Computed values

Calculations on hydrogen in an interstitial position in rutile (titanium(IV) oxide) (net magnetization 0 μB (q = +1), 1 μB (q = 0)) with hybrid DFT (HSE06) (remark: depends on the cell's size) yield a (+/0) CTL above the VBM of 3.18 eV and a (+/0) CTL below the CBM of 0.24 eV.

Calculations on Si on Al's site next to Ti on Al's site in wurtzite AlN in P63mc (charge 0, spin 1, about C1 symmetry, nucleus: Ti with 4 N at 2.06 to 2.18 Å, part of the defect and with the most spin) with hybrid DFT (HSE06) (remark: transition-metal guests' couplings missed their lab check; much of the isotropic part may be the PAW potential's error; the orbital term is left out, and may be large) yield a ⁴⁷Ti Fermi contact term a_iso of 31.9 MHz.

With DFT (PBEsol), we obtain for O-deficient, Ho-doped monoclinic HfO2 (P21/c), 18.8% of cation sites holding Ho and 4.69% of O sites empty for charge neutrality (zero external stress, random alloy modelled by one Hf26Ho6O61 SQS) a mean static k value at fixed strain of 17.5, an ε_min^S (static, smallest principal value) of 15.6, an intermediate principal static dielectric constant at constant strain of 18.0 and a greatest principal value of the static relative permittivity tensor at zero strain change of 19.1.

Calculations on ruthenium at the germanium position in ordered GeSe0.25S0.75 in P-1 (ordered alloy, Wyckoff position 2i, coordinated by 3 S at an average distance of 2.44 Å) with DD-RSH-CAM (remark: a charge may not be stable) yield a lowest stable defect charge state of -2 e.